Calculated properties

Compound & System & Functional & Remark & Number of contacts per unit area between film Ti and electrode Ir atoms [per nm²] & Closest Ti(film)···Ir(electrode) contact [Å] & Mean contact distance d(Ti_film–Ir_electrode) [Å] \\
\hline
short-circuited capacitor of tetragonal P4mm PbTiO3(001) with O-terminated IrO2(110) electrodes & 11 cation planes thick, ending in TiO2, rutile IrO2 strained to fit the film, abrupt single-domain model, at the interface that the polarization points away from & r2SCAN+rVV10 & not checked against measurements; an electrode reconstructed; the film reconstructed here & 10.6 & 3.34 & 3.46 \\